| Formula | Case | Method | Remark | Shortest nonbonded I···H distance between adsorbate I and surface H [angstrom] | Largest Δr(I–Si) upon adsorption [angstrom] | Largest Δr(Si–H) upon adsorption [angstrom] |
|---|---|---|---|---|---|---|
| SiH2I2 on Si(111) terminated by one H atom per surface Si atom | coverage 0.87 per nm², intact | r2SCAN+rVV10 | - | 3.37 | 0.003 | 0.002 |
| SiH2I2 on an AlN(0001) slab with NH2 on three out of four top Al atoms and NH3 on the others | coverage 1.00 per nm², intact | r2SCAN+rVV10 | the slab has an unscreened polarization field | 3.20 | 0.005 | 0.003 |